First-principles data

At the transition-state theory on RPBE//r²SCAN+rVV10 level, the etch step *MoI2 + *I → MoI3(g) (the Mo is an adatom, and takes I from the terrace) on Mo(110) with 3.6 I per nm² on its terrace (1.12 nm² cell) (remark: not checked against measurements; a higher saddle may lie on the way; another form of the site takes a further ligand with no barrier; the products lie above the transition state) shows a log10 k for crossing the barrier at 25 °C (k in s⁻¹) of 7.7, a log10 k for crossing the barrier at 250 °C (k in s⁻¹) of 9.7 and a log10 k for crossing the barrier at 600 °C (k in s⁻¹) of 10.7.

At the ωB97M-V//ωB97X-D3(BJ) level, gaseous MoO2Cl(OEt) (name: chloro(ethoxo)dioxomolybdenum) (remark: not checked against measurements; unsure, as CCSD(T) disagrees) shows a negative-ion vertical detachment energy of 2.85 eV.

According to r²SCAN with semicore states, an In atom (bonded to 6 O at 2.10 to 2.40 Å) in amorphous indium gallium zinc oxide with an atomic ratio of In:Ga:Zn = 4:1:1 (melt-quench model no. 3, without defects) (remark: such values missed their lab check, which had only other elements; a learned potential made the glass) has a C_Q (e²qQ/h) of ¹¹⁵In of 168 MHz.

According to r²SCAN+rVV10 on r²SCAN geometries, interstitial Ni in amorphous CaMgSi2O6 (charge: 0, configurational average over supercells) (remark: not checked against measurements; a learned potential made the glass) has a barrier to diffuse 10 Å from its lowest-energy site of 2.04 eV.

According to LDA on rescaled PBEsol geometries, the B step edge (close-packed, triangular microfacet) on the (111) face of nickel disilicide (cubic fluorite, unreconstructed, terrace termination: full Si-Ni-Si layer, step height: one layer, vicinal plane: (221), terrace width: 11.0 Å, edge: lowest in PBEsol energy at midpoint μ, least coordinated edge atom: Ni (CN 6), edge composition: stoichiometric) (remark: the same calculation in r2SCAN+rVV10 missed its lab check) has a step formation energy E_step per unit cell along the step of 389 meV and a step energy per unit length of 102.7 meV/Å.

At the optB88-vdW//rev-vdW-DF2 level, a WAl5(10-10) slab (P6322) (outer planes as cut: Al4/Al3W/Al3W/Al4 at depths of 0.0/1.4/2.8/4.2 Å) (remark: not checked against measurements) shows a surface energy γ (at mid-range chemical potentials) of 1.35 J m-2.

According to rev-vdW-DF2, Al(CH3)2 adsorbed on the Al/Ni-terminated NiAl(110) surface has a Bader charge on the adsorbate (net) of 0.48 e, a ΔΦ upon adsorption (1 adsorbate per 0.94 nm²) of -0.14 eV and a maximum harmonic vibrational wavenumber of the adsorbate of 2989 cm^-1.

According to ωB97M-V//ωB97X-D3(BJ), gaseous GeF4(SMe2) (name: (dimethyl sulfide)tetrafluorogermanium) (remark: not checked against measurements) has an IP_vert of 10.55 eV, an AIE (cation is a loosely bound fragment complex) of 8.85 eV, an adiabatic electron affinity (anion is a weakly bound complex of fragments) of 1.38 eV and a vertical detachment energy of the anion (weakly bound fragments) of 4.03 eV.

According to one-shot HSE06 on r²SCAN+rVV10 orbitals and geometries, an unsupported (101) thin film of I41/amd anatase TiO2 with a thickness of 4 metal-atom layers (2×1 in-plane cell, NH takes the place of 2 of the oxygen atoms per 39 Å² of each surface) (remark: not checked against measurements; sensitive to the arrangement of H) has a ΔIP vs. bare film (bulk VBM reference, mean of both surfaces) of -1.30 eV.

According to scalar-relativistic r²SCAN, a two-atom system of uncharged O and Pd in free space (energy: CM frame, scattering: classical, potential: repulsive part, state: lowest found) (remark: not checked against measurements) has a MTCS at 100 eV of 2.62 Å², a MTCS at 300 eV of 1.59 Å², a MTCS at 1000 eV of 0.827 Å² and a MTCS at 3000 eV of 0.378 Å².

At the ωB97M-V//r²SCAN+rVV10 level, the ligand transfer O* + CF4 → O-CF3* + F*, which hands F to a top Hf atom (originally bonded to 6 O) on uncovered monoclinic HfO2 (-111) (lateral cell area of 1.31 nm²) (remark: not checked against measurements) shows an adsorption energy of the unreacted molecule (negative = exothermic) of -0.42 eV and an E(product) − E(separated reactants) of -2.24 eV.

According to r²SCAN-D4//ωB97X-D3(BJ), dissociative electron attachment to gas-phase ClF2 yielding ClF⁻ + F (remark: not checked against measurements) has a thermodynamic threshold (T = 0 K) of -1.38 eV.

According to r²SCAN+rVV10, the band of the Hf-O stretch of O bonded to Hf and three In (mixed with the skeletal bend at In bonded to six O; one mode per cell) at the reacting site after the step O-H* + HfCl4 → O-HfCl3* + HCl on hydroxylated bixbyite In2O3(111), with 3.4 bridging OH per nm² (1.8 nm² cell) (remark: not checked against measurements; the product may have lower forms) has an infrared intensity per cell for polarization perpendicular to the surface of 110 km/mol.

According to DFT (r2SCAN), silicon carbide (P63mc) (4H phase, sheared along [11-2-3] on (11-22), remaining stresses zero) has a relative change in shear-plane spacing at 21% shear strain of 0.1 %, a relative change in shear-plane spacing at 24.5% shear strain of 0.9 %, a relative change in shear-plane spacing at 28% shear strain of 2.0 %, a relative change in shear-plane spacing at 29.8% shear strain of 3.6 %, a relative change in shear-plane spacing at 31.5% shear strain of 4.9 % and a relative change in shear-plane spacing at 33.2% shear strain of 7.0 %.

According to HSE06-D3(BJ)//r²SCAN+rVV10, the reaction BH* → B* + H* (decomposition of an adsorbed fragment; the group's H moves to a surface Si atom that is bonded to its site) bridging neighbouring atoms of two dimers in one row (Si and Si) on Si(001)-(2×1) with no spectator adsorbates around the reaction site (2.36 nm² slab cell) (remark: not checked against measurements; a state with two lone dangling bonds may have a lower, spin-polarized form; its electronic state is in doubt; the surface rearranged as it relaxed) has a reaction energy ΔE of 0.61 eV.

According to LAK on r²SCAN geometries, an O atom (bonded to 1 Ga and 3 Zn; to 1 In, 1 Ga and 2 Zn without the defect; 3.60 Å from the defect) at interstitial H (charge -1; as a hydroxyl; nearest metals Zn at 2.4 Å, Zn at 2.5 Å, Zn at 2.6 Å, Ga at 2.6 Å and Zn at 3.0 Å) in amorphous In-Ga-Zn oxide (In:Ga:Zn = 1:3:6) (remark: such values missed their lab check; a learned potential made the glass; metals trap two of the electrons, and in HSE06 such forms are almost never as stable as charge +1; includes a lasting rearrangement of the glass) has a nuclear quadrupole coupling constant C_Q of ¹⁷O of 1.27 MHz.